Calculated properties

1. clean GaN(10-10) surface, ordered monolayer of the sulfonic acid C6H6O3S (R-SO3H → RSO3* + H*, R = phenyl, H* on a surface anion), surface density 3.04 molecules per nm², 1 in each cell: rev-vdW-DF2 (remark: this kind of calculation missed its lab check; such tilts were far too large) polar angle of the tail axis measured from the substrate normal 53 deg
2. diamond(111):H at full coverage (one H per topmost C atom), ordered monolayer of the alkyne C14H26 (C-H* + R-C≡CH → C-CH=CHR*, R = dodecyl), surface density 3.65 molecules per nm², 1 in each cell: rev-vdW-DF2 (remark: this kind of calculation missed its lab check; such tilts were far too large) polar angle of the tail axis measured from the substrate normal 50 deg
3. clean Ag(111) single-crystal surface, ordered monolayer of the phosphonic acid C8H19O3P (R-PO(OH)2 → RPO3* + H2, R = octyl), surface density 4.63 molecules per nm², 1 in each cell: rev-vdW-DF2 (remark: this kind of calculation missed its lab check; such tilts were far too large) polar angle of the tail axis measured from the substrate normal 39 deg
4. clean Cu(110) single-crystal surface, ordered monolayer of the carboxylic acid C9H18O2 (R-COOH → RCOO* + ½ H2, R = octyl), surface density 3.72 molecules per nm², 1 in each cell: rev-vdW-DF2 (remark: this kind of calculation missed its lab check; such tilts were far too large) polar angle of the tail axis measured from the substrate normal 49 deg
5. clean Ta-terminated θ-TaN(0001), ordered monolayer of the carboxylic acid C19H38O2 (R-COOH → RCOO* + ½ H2, R = octadecyl), surface density 4.48 molecules per nm², 1 in each cell: rev-vdW-DF2 (remark: this kind of calculation missed its lab check; such tilts were far too large; a carboxylate has bent over, and binds through its carbon too) polar angle of the tail axis measured from the substrate normal 40 deg